Simulation summary

1. orthorhombic CaIrZn4 (Pmma): r²SCAN interband ε2 (3 eV) 8.4, interband ε2 (5 eV) 5.1